First-principles data

orthorhombic Al3 Mn1 (space group Pnma, No. 62) was studied in r²SCAN, where its Mn magnetic moment equals 3.00 μ_B.